Calculated properties

- Ba1 Cu1 Sc1 Se1 Te2 (space group Cmcm): r²SCAN+rVV10 bulk modulus K 51 GPa
- H2 O2 P1 Rb1 (space group Pnma): DFT-r2SCAN bulk modulus K 16 GPa